## Ba12Au6In intermetallic (Im-3, #204)
r2SCAN results
nearest neighbours (Au–Au): 2.92 Å
nearest neighbours (Ba–Au): 3.23 Å
nearest neighbours (Ba–In): 4.07 Å

## Sc2FeRh9 intermetallic (P4/mmm, #123)
r2SCAN results
site moments (Fe): 3.38 μB

## NbNiSn intermetallic (F-43m, #216)
r2SCAN results
states at Fermi level with spin-orbit coupling: 1.13 per eV per atom

## γ-glycine (C2H5O2N) (P31, #144)
r²SCAN+rVV10 shifted to the HSE06 gap results
refractive index at 589 nm (across c): 1.63
refractive index at 589 nm (along c): 1.62